| Formula | System | Theory | Remark | Result |
|---|---|---|---|---|
| atomic O adsorbed on bare anatase TiO2(001) | θ = 0.78 nm⁻² | RPBE-D3//r2SCAN+rVV10 | not checked against measurements; the real surface's reconstruction is left out; a bond of the surface opens | Ead (negative values indicate attraction to the surface) -2.81 eV; Ead referenced to 0.5 O₂ 0.08 eV |
| Ru(C6H6)(chd) adsorbed on Ru(0001) precovered with 3.8 NH per nm² | 1.59 nm² cell, chd: 1,3-cyclohexadiene | optB88-vdW//rev-vdW-DF2 | the same calculation in rev-vdW-DF2 missed its lab check on clean surfaces | adsorption energy, with more negative values meaning stronger binding -1.05 eV; E_ads − E_ads(clean surface), positive if weaker 0.60 eV |
| atomic F adsorbed on hydroxylated bixbyite In2O3(111), with 3.4 bridging OH per nm² | θ = 0.56 nm⁻² | RPBE-D3//r2SCAN+rVV10 | not checked against measurements; the gap nearly closes, so it's sensitive to the cell and method | Ead (negative values indicate attraction to the surface) -2.27 eV; Ead referenced to 0.5 F₂ -1.29 eV |
| H₂S on an otherwise clean Mo(110) surface | non-dissociative adsorption, θ = 0.89 nm⁻² | RPBE | the same calculation in r2SCAN+rVV10 missed its lab check; at best metastable, as a reacted form is lower in r2SCAN+rVV10 | Ead (negative values indicate attraction to the surface) -0.64 eV |
| atomic F adsorbed on bare cubic TaN(100), distorted | θ = 0.65 nm⁻² | vdW-DF2 | the same calculation in r2SCAN+rVV10 missed its lab check; distant slab atoms move, so it may depend on the cell's size; the thin slab distorts; the surface is metastable, as it has a lower form | Ead (negative values indicate attraction to the surface) -5.78 eV; Ead referenced to 0.5 F₂ -4.87 eV |
| HCl adsorbed on GaN(0001), with NH2 on three in four of the top Ga atoms and NH3 on the rest | coverage 0.95 per nm², intact | ωB97M-V//r2SCAN+rVV10 | not checked against measurements; the slab has an unscreened polarization field; at best metastable, as a reacted form is lower in r2SCAN+rVV10 | Ead (negative values indicate attraction to the surface) -0.16 eV |
| HCl/α-Al₂O₃(11̄02) adsorption system, bare surface | non-dissociative adsorption, θ = 0.82 nm⁻² | r2SCAN+rVV10 | not checked against measurements; at best metastable, as a reacted form is lower in r2SCAN+rVV10 | Ead (negative values indicate attraction to the surface) -0.56 eV |
| HCHO/RuAl(110) adsorption system with a bare substrate | non-dissociative adsorption, θ = 1.00 nm⁻² | vdW-DF2 | the same calculation in r2SCAN+rVV10 missed its lab check | Ead (negative values indicate attraction to the surface) -0.93 eV |
| AlI adsorbed on Al/Co-terminated CoAl(110) | - | rev-vdW-DF2 | this method missed its lab check | adsorption energy, with more negative values meaning stronger binding -3.08 eV; formation energy relative to Al(s), HI(g) and H₂(g) -2.58 eV |
| AlMe2Cl adsorbed on β-Si3N4(0001) with 6.0 F and 6.0 NH per nm² | non-dissociative adsorption, θ = 0.67 nm⁻² | r2SCAN+rVV10 | not checked against measurements; counts from the monomer, though the vapour can be largely dimers | Ead (negative values indicate attraction to the surface) -0.90 eV |
| H₂ on the N/Ti-terminated (100) surface of TiN | - | rev-vdW-DF2 | this method missed its lab check | adsorption energy, with more negative values meaning stronger binding -0.12 eV |
| iPrOH adsorbed on α-quartz SiO2(0001) with 9.7 geminal silanols per nm² | non-dissociative adsorption, θ = 0.70 nm⁻² | HSE06-D3//r2SCAN+rVV10 | the same calculation in r2SCAN+rVV10 missed its lab check | Ead (negative values indicate attraction to the surface) -0.74 eV |
| OCH₃ on an otherwise clean Cu(111) surface | non-dissociative adsorption, θ = 1.14 nm⁻² | vdW-DF2 | the same calculation in r2SCAN+rVV10 missed its lab check | Ead (negative values indicate attraction to the surface) -2.40 eV |
| SiMe3(OMe) adsorbed on amorphous HfO2 with 6.7 OH per nm² | non-dissociative adsorption, θ = 0.84 nm⁻² | RPA@PBEsol//r2SCAN+rVV10 | not checked against measurements; one small patch, and a learned potential made the glass | Ead (negative values indicate attraction to the surface) -1.00 eV |
| MoBr₃* on tetragonal MoSi₂(110) (Mo/Si termination) | - | r2SCAN+rVV10//rev-vdW-DF2 | the same calculation in rev-vdW-DF2 missed its lab check | adsorption energy, with more negative values meaning stronger binding -4.93 eV; formation energy relative to Mo(s), HBr(g) and H₂(g) -4.49 eV |
| H2O adsorbed on hydroxylated bixbyite Y2O3(111), with 3.1 bridging OH per nm² | coverage 0.52 per nm², intact | ωB97M-V//r2SCAN+rVV10 | not checked against measurements; at best metastable, as a reacted form is lower in r2SCAN+rVV10; a bond of the surface opens | Ead (negative values indicate attraction to the surface) -1.00 eV |
| TiF₄ adsorbed on the Ir(111)(2×2)-O surface with O in fcc hollows at 1/4 ML | non-dissociative adsorption, θ = 0.98 nm⁻² | rev-vdW-DF2 | not checked against measurements; partly dissociated, with a bond stretched by over 18%; a bond of the surface opens | Ead (negative values indicate attraction to the surface) -0.42 eV |
| CH₄ on hydroxylated wurtzite-phase ZnO(0001) carrying 5.6 μ-OH groups per nm² | non-dissociative adsorption, θ = 0.92 nm⁻² | HSE06-D3//r2SCAN+rVV10 | not checked against measurements; the slab has an unscreened polarization field | Ead (negative values indicate attraction to the surface) -0.23 eV |
| EtSH adsorbed on bare CoSi2(111), ending in a Si-Co-Si trilayer | coverage 0.91 per nm², intact | rev-vdW-DF2 | not checked against measurements | Ead (negative values indicate attraction to the surface) -1.01 eV |
| SiH₂Cl₂ over fluorinated rutile SnO₂(110) bearing F at 4.7 nm⁻² in terminal and 4.7 nm⁻² in bridging sites | non-dissociative adsorption, θ = 0.78 nm⁻² | rev-vdW-DF2//r2SCAN+rVV10 | not checked against measurements; depends on the slab's thickness; at best metastable, as a reacted form is lower in r2SCAN+rVV10 | Ead (negative values indicate attraction to the surface) -0.30 eV |
| 1,3-dimethylimidazol-2-ylidene adsorbed on Co(0001), with a full layer of H in fcc hollows | non-dissociative adsorption, θ = 1.19 nm⁻² | vdW-DF2 | not checked against measurements; at best metastable, as a reacted form is lower in r2SCAN+rVV10; a bond of the surface opens | Ead (negative values indicate attraction to the surface) -0.69 eV |
| hexafluorobutadiene adsorbed on hydroxylated hexagonal La2O3(0001), with 10.0 OH per nm² | non-dissociative adsorption, θ = 0.83 nm⁻² | r2SCAN+rVV10 | not checked against measurements; one of several forms of this termination; the surface is metastable, as it has a lower form; a bond of the surface opens | Ead (negative values indicate attraction to the surface) -1.72 eV |
| (benzene)(1,3-cyclohexadiene)ruthenium adsorbed on bare monoclinic WO3(001) | coverage 0.92 per nm², intact | rev-vdW-DF2//r2SCAN+rVV10 | not checked against measurements; the gap nearly closes, so it's sensitive to the cell and method | Ead (negative values indicate attraction to the surface) -1.02 eV |
| adsorbed SiH₂I₂ on an isolated S-deficient MoS₂ monolayer, one out of every 16 upper-face S atoms being absent | non-dissociative adsorption, θ = 0.72 nm⁻² | HSE06-D3//r2SCAN+rVV10 | not checked against measurements | Ead (negative values indicate attraction to the surface) -0.90 eV |